With DFT-r2SCAN, we obtain for Zr3IrPdAuZn3 in P-6 an ωp of 3.20 eV, a Fermi-surface rms average of vF of 3.81 ×10⁵ m/s, an interconnect figure of merit ρλ of 19.7 ×10⁻¹⁶ Ω m², a minimum unscreened plasma frequency of 2.35 eV, a ħω_p (max) of 4.43 eV and a ρλ product along the best axis of 10.9 ×10⁻¹⁶ Ω m².